DFT results

Within r²SCAN+SOC, a (112̄0)-oriented CaCuSb surface (space group P6₃/mmc) (6.6 Å slab) is found to have a specific surface energy of 0.98 J m-2. a (112̄0)-oriented CaSn₂ surface (space group R3̄m) (11.1 Å slab) was studied in MS0 (remark: doubtful: it includes the strain energy of another functional's geometry), where its specific surface energy equals 0.81 J m-2. Within MACE-MPA-0 (machine-learned potential), a (0001)-oriented Ni₃Au₂In₂ surface (space group R3̄m) (6.7 Å slab) is found to have a specific surface energy of 1.05 J m-2. Within r²SCAN, the (100) surface of Ba2SrFeO6 (space group I4/m) (5.9 Å film) (remark: doubtful) is found to have a specific surface energy of 0.95 J m-2.